Formula; Symmetry; Theory; Frequency of the highest phonon mode [1/cm]; Highest zone-centre LO frequency [1/cm]; Arithmetic mean of the phonon frequencies [1/cm]; Debye temperature from the first moment of the phonon density of states [K]; Largest phonon DOS gap [1/cm]; Zero-point energy [meV/atom]
Ba(SCN)2; C2/c; r²SCAN; 2130; 2130; 441; 847; 1277; 82.1